Calculated properties

amorphous In-Ga-Zn-O (In:Ga:Zn = 1:2:1), In atom (bonded to 5 O at 2.09 to 2.39 Å), defect-free quenched configuration #2
functional: LAK on r2SCAN geometries
remark: such values missed their lab check, which had only other elements; a learned potential made the glass
quadrupole coupling C_Q of ¹¹⁵In: -210 MHz

InGaZnO4 (amorphous, low density, 4.75 g/cm³), random atom, without defects
functional: r2SCAN ΔSCF
remark: not checked against measurements; a learned potential made the glass
core-level In 3d binding-energy shift (relative to its element's mean in the defect-free film, highest of 16 sites): 0.40 eV
scatter (1σ) of the core-level In 3d binding-energy shift (over 16 sites): 0.26 eV
core-level O 1s binding-energy shift (relative to its element's mean in the defect-free film, mean over 64 sites): -0.04 eV
core-level O 1s binding-energy shift (relative to its element's mean in the defect-free film, lowest of 64 sites): -0.90 eV
core-level O 1s binding-energy shift (relative to its element's mean in the defect-free film, highest of 64 sites): 0.83 eV
scatter (1σ) of the core-level O 1s binding-energy shift (over 64 sites): 0.37 eV

Si (Fd-3m), interstitial La at the Frank partial of interstitial type, Burgers vector 1/3⟨111⟩, line along ⟨110⟩, fault plane (111), core structure: 5/7 ring, with every atom fourfold, one defect per 15.4 Å of line
functional: HSE06 on r2SCAN geometries
remark: not checked against measurements
most stable charge state (at the core, Fermi level at mid-gap): 1 e
most stable charge state (in the bulk, Fermi level at mid-gap): 1 e
transition level above the bulk valence band (+1/0, at the core): 0.73 eV
transition level above the bulk valence band (+3/+1, in the bulk): 0.13 eV
transition level above the bulk valence band (+1/0, in the bulk): 0.67 eV
transition level above the bulk valence band (0/-1, in the bulk): 1.00 eV

structurally rearranged fluorine-bearing amorphous HfO2 with 5.0 oxygen atoms per square nanometer each replaced by 2 F, removal of one surface atom as HfF4(g), 1.20 nm^2 surface supercell
functional: rev-vdW-DF2//r2SCAN+rVV10
remark: not checked against measurements; a rebuilt layer, which a real surface needn't reach; an upper bound; one patch of a glass that a learned potential made
removal energy (at the easiest site found, with any ligands taken from the surface): 2.64 eV